YNbO4 (space group P2/c) by DFT-PBEsol => polycrystalline longitudinal sound velocity 6.700 km/s, polycrystalline transverse sound velocity 3.514 km/s, elastic-constant Debye temperature T$_{D}$ 510.9 K